Simulation summary

Calculations on Cs5F4I (space group C2/m) with DFT-HSE06 yield a calculated smallest direct gap of 4.280 eV.
Calculations on calcite CaCO3 (space group R-3c) (+0.75% biaxial strain in the (10-10) plane) with DFT-HSE06 yield a calculated smallest direct gap of 7.243 eV.
With evGW@r²SCAN, we obtain for PbCdS2 (space group R-3m) a calculated smallest direct gap of 1.816 eV.
With DFT-HSE06, we obtain for Mg2GaPN4 (space group Pmn2_1) ((001) biaxial strain, ε = +1.6%) a calculated smallest direct gap of 3.846 eV.
With DFT-HSE06, we obtain for CsLiCdS2 (space group P3m1) a calculated smallest direct gap of 2.488 eV.
Calculations on MgCdHg2Se4 (space group I-42m) (+0.8% uniaxial strain along [100]) with PBE0 yield a calculated smallest direct gap of 1.686 eV, an E_strained − E_unstrained of 0.153 meV atom⁻¹ and a uniaxial stress (+ tensile, − compressive) of 0.220 GPa.
With DD-r²SCANH, we obtain for InAl4P3As2 (space group R3m) (under an applied pressure of 3 GPa) a calculated smallest direct gap of 3.018 eV.
With DFT-HSE06, we obtain for CuHg2BS4 (space group I-4) a calculated smallest direct gap of 1.352 eV and a hole conductivity effective mass (directional harmonic mean) of 0.356 m₀.